Simulation summary

TaV2C (P63/mmc)
functional: r²SCAN
average volume per atom: 12.7 A^3/atom

cryolite-type Na3CuF6
functional: r²SCAN+rVV10
average volume per atom: 11.7 A^3/atom

BaGdO2 (R-3m), He_i center
functional: r²SCAN
interstitial helium binding energy: -1.48 eV
lattice volume expansion due to a single helium interstitial: 6.6 Å^3
ΔM_tot of the cell on adding one He atom: 0.16 μB

Ba2NF (R-3m)
functional: HSE
calculated E_g^dir: 1.91 eV
calculated band gap including spin-orbit coupling: 1.89 eV

HfO2 (P42/nmc)
functional: r²SCAN
E_form: -3.79 eV per atom
observed: HfO2 (monoclinic, P21/c): formation enthalpy -1144.7 kJ/mol (298 K)

Ag16Cd8PdSi7O32 (P1)
functional: r²SCAN
remark: the magnetic order is undecided
magnetic moment per atom: 0.03 Bohr magnetons per atom

Ta3Ga2 (P4/mbm)
functional: r²SCAN
average volume per atom: 16.4 A^3/atom

luzonite-type Ga3AlAs4
functional: HSE
calculated energy band gap: 1.66 eV
observed: Ga0.75Al0.25As (alloy, F-43m): band gap 1.81 eV (film, 300 K, direct, reflectivity)